Calculated properties

r2SCAN predicts that KClO3 (Pnma) has a maximum polar-mode LO frequency ω_LO of 1043 cm^-1.
r2SCAN gives ScAuO3 (Cmmm) a maximum polar-mode LO frequency ω_LO of 725 cm^-1.